Simulation summary

Calculations on Fr3TeS [P-6] with PET-MAD-S 1.6 (machine-learned potential) yield an enthalpy of formation of -1.1 eV per atom. With DFT-LDA, we obtain for Al$_{3}$GaPSb$_{3}$ [Cm] a CBM effective mass of 0.09 m_e. Calculations on Al$_{3}$PdSr$_{3}$Ge$_{2}$ [P$\bar{6}$2m] (with the lattice vectors of Ca$_{3}$PdAl$_{3}$Ge$_{2}$) with DFT-LDA (remark: doubtful) yield a density of electronic states g(E) within roughly 0.2 eV on either side of the Fermi level of 0.385 states/eV per atom. Calculations on ordered Ba$_{2}$Sb$_{0.5}$As$_{0.5}$ [P4/mmm] (with the lattice vectors of Sr$_{4}$SbAs) with DFT-LDA yield a density of electronic states g(E) within roughly 0.2 eV on either side of the Fermi level of 0.740 states/eV per atom. Calculations on WMoGe$_{2}$Si$_{2}$ [Cmmm] with PET-OMAD-S (machine-learned potential) (remark: without LO-TO splitting) yield a highest phonon wavenumber at q = 0 (without LO–TO splitting) of 375 cm⁻¹. With BEEF-vdW, we obtain for Ir2Cd3 [P-3m1] (on the lattice of Ir2In3) a min. optical phonon freq. at Γ (imag. as negative) of 74.35 cm⁻¹. Calculations on Sn2PbSi [P3m1] (at 1.5 GPa) with DFT-LDA yield a volume of 29 A^3/atom. Calculations on Cu2CrScO4 [P2/m] (on the lattice of Cu2CrGaO4) with AM05+U yield a magnetic moment per atom of 0.0 Bohr magnetons per atom. With MVS, we obtain for InScK$_{2}$O$_{4}$ [P2/m] (remark: doubtful) a hole effective mass (harmonic mean over directions) of 1.364 m_e. Calculations on Zn$_{2}$Al$_{2}$Ba [I4/mmm] with HSE06 hybrid DFT yield a volume of 23 A^3/atom. Calculations on Al$_{2}$InN$_{3}$ [Imm2] ((010) biaxial strain, ε$_{∥}$ = +1%, ε$_{⊥}$ = 0) with HSE06 hybrid DFT yield a calculated VBM–CBM gap of 2.8 eV. With r2SCAN meta-GGA, we obtain for Cu$_{2}$CaSiTe$_{4}$ [I$\bar{4}$2m] a volume of 30 A^3/atom. Calculations on GaIn$_{3}$P$_{2}$Sb$_{2}$ [C2/m] with r2SCAN meta-GGA yield a P-site bond length averaged over the 6 nearest neighbours of 2.744 Å. With DFT-LDA, we obtain for AuNO$_{2}$F$_{6}$ [P2/m] a calculated VBM–CBM gap of 1.9 eV. With r²SCAN-L, we obtain for HfCu$_{2}$Rb$_{2}$S$_{4}$ [C222] (+1.5% uniaxial deformation along [001]) an E(ε) − E(0) of 0.518 meV per atom and a σ$_{uniaxial}$ (tensile > 0) of 0.970 GPa. With r2SCAN meta-GGA, we obtain for ZnSn$_{2}$Pb$_{2}$Te$_{5}$ [P3m1] an enthalpy of formation of -0.4 eV per atom. With HSE06 hybrid DFT, we obtain for CuBeF$_{4}$ [P2$_{1}$/c] a magnetic moment per atom of 0.2 Bohr magnetons per atom. With r2SCAN meta-GGA, we obtain for GaZnHfMg [Pmmm] (biaxially strained by +2.25% in the (010) plane) a volume of 18 A^3/atom. With DFT (PBEsol), we obtain for Co2NiAl [P4/mmm] (-2% uniaxial strain along [110]) a min. optical phonon freq. at Γ (imag. as negative) of 190.7 cm⁻¹. Calculations on WSnSSe$_{3}$ [P3m1] (with the lattice vectors of TiWSSe$_{3}$) with rev-vdW-DF2 yield a density of electronic states g(E) within roughly 0.2 eV on either side of the Fermi level of 0.364 states/eV per atom. Calculations on PtNb$_{2}$Ta$_{2}$ [Cm] with r2SCAN meta-GGA yield a volume of 17 A^3/atom. With r²SCAN+D3(BJ), we obtain for Bi4Se2S [R-3m] (at 1.5 GPa) (remark: without LO-TO splitting) a highest phonon wavenumber at q = 0 (without LO–TO splitting) of 221 cm⁻¹. Calculations on Na$_{2}$RbSbO$_{4}$ [I$\bar{4}$2m] ((001) biaxial strain, ε$_{∥}$ = +3%, ε$_{⊥}$ = 0) with r2SCAN meta-GGA yield an avg. NN distance r$_{NN}$ of 2.157 Å, a shortest Rb–neighbor distance in the first coordination shell of 2.975 Å and a maximum first-shell bond length around rubidium of 3.165 Å. With HSE06 hybrid DFT, we obtain for Ag$_{4}$NaI$_{5}$ [I4/mmm] a calculated VBM–CBM gap of 2.0 eV. Calculations on Li2BiSbO4 [P2/m] with DFT (PBEsol) yield a bulk modulus B$_{0}$ of 76 GPa. Calculations on Mg3CdO4 [P-6m2] with revTPSS yield a CBM effective mass of 0.27 m_e. With CAM-B3LYP, we obtain for Sc2CuAgSn2S6 [Cm] (-1% uniaxial strain along [100]) a calculated minimum direct band gap of 4.603 eV. With DFT (PBEsol), we obtain for AlGaHf [P$\bar{6}$m2] a density of electronic states g(E) within roughly 0.2 eV on either side of the Fermi level of 0.425 states/eV per atom, an average Fermi velocity of 6.191 10⁵ m/s, an unscreened plasma energy averaged over polarisation directions of 5.209 eV, a bare in-plane plasma frequency ω$_{p}$,ab of 4.316 eV, a Drude plasma frequency for light polarized along c of 6.643 eV and a directionally averaged resistivity–mean free path product of 12.18 10⁻¹⁶ Ω m². With SevenNet-l3i5+D3(BJ) (machine-learned potential), we obtain for TlCs$_{4}$Cl$_{5}$ [I4] a volume of 40 A^3/atom. Calculations on In$_{2}$Ag$_{3}$Ni [P$\bar{3}$m1] with r2SCAN meta-GGA yield a density of electronic states g(E) within roughly 0.2 eV on either side of the Fermi level of 0.318 states/eV per atom. Calculations on Al$_{3}$InP$_{3}$As [Amm2] with DD-RSH-CAM yield a calculated VBM–CBM gap of 1.6 eV. Calculations on Pd5Al3 [Cmmm] with DFT (PBEsol) yield a bulk modulus B$_{0}$ of 178 GPa.